Calculated properties

orthorhombic lithium chromate(V) in Pmn2_1, #31 / r²SCAN / volumetric mass density: 2.74 g/cm^3 / formation energy with respect to competing phases: -41 meV per atom / cohesion energy: 4.65 eV per atom
triclinic TaMoO4 in P-1, #2 / r²SCAN / volumetric mass density: 8.21 g/cm^3 / formation energy with respect to competing phases: 25 meV per atom / cohesion energy: 6.73 eV per atom